First-principles data

With r²SCAN+rVV10, we obtain for the band of the Si-O stretch of OH bonded to Si (mixed with the motion of the slab's own bonds; the lower in wavenumber of 2 such; one mode per cell) at the reacting site before the step Al-O-H* + Hf(NMe2)4 → Al-O-Hf(NMe2)3* + HNMe2 (earlier: AlMe3 monomer binds at O-H and loses Me as CH4, then H2O replaces the grafted group's Me with OH, releasing CH4 (twice)) on OH-terminated α-cristobalite SiO2(101) with 4.9 single Si-OH groups per nm² (cell area 1.6 nm²) (remark: not checked against measurements) an IR band intensity per simulation cell (electric field along the surface normal) of 18 km/mol.